At the r²SCAN level, tetragonal Sr$_6$AuZn [I4/mmm] shows a mean Bader basin volume (Sr) of 38.9 Å³, a mean Bader basin volume (Au) of 47.9 Å³ and a mean Bader basin volume (Zn) of 46.3 Å³. According to r2SCAN+rVV10, tetragonal RuCs2Cl4F2 [I4/mmm, No. 139] has a mean Bader basin volume (Cs) of 36.4 Å³, a mean Bader basin volume (Ru) of 11.7 Å³, a mean Bader basin volume (Cl) of 30.0 Å³ and a mean Bader basin volume (F) of 17.6 Å³. According to r²SCAN, monoclinic Ca$_8$InGa$_2$ [C2/m] has a mean Bader basin volume (Ca) of 19.1 Å³, a mean Bader basin volume (In) of 73.0 Å³ and a mean Bader basin volume (Ga) of 61.5 Å³. At the r²SCAN level, BaCa3Al8 [P3m1] shows a mean Bader basin volume (Ba) of 25.8 Å³, a mean Bader basin volume (Ca) of 14.9 Å³ and a mean Bader basin volume (Al) of 24.9 Å³. According to r2SCAN+rVV10, monoclinic Cr$_2$TaTe$_6$ [C2/m] has a mean Bader basin volume (Cr) of 11.8 Å³, a mean Bader basin volume (Ta) of 15.6 Å³ and a mean Bader basin volume (Te) of 34.8 Å³. According to r²SCAN, Sr6Ag5Sn [Cmmm] has a mean Bader basin volume (Sr) of 21.4 Å³, a mean Bader basin volume (Ag) of 37.8 Å³ and a mean Bader basin volume (Sn) of 46.4 Å³. At the r²SCAN level, tetragonal SrFe$_2$As$_2$ (Sr-122) [I4/mmm] shows a mean Bader basin volume (Sr) of 19.3 Å³, a mean Bader basin volume (Fe) of 13.2 Å³ and a mean Bader basin volume (As) of 27.0 Å³. At the r²SCAN level, tetragonal La$_2$RuCu$_3$Sn$_4$ [P-4m2] shows a mean Bader basin volume (La) of 23.3 Å³, a mean Bader basin volume (Ru) of 22.3 Å³, a mean Bader basin volume (Cu) of 17.0 Å³ and a mean Bader basin volume (Sn) of 24.2 Å³.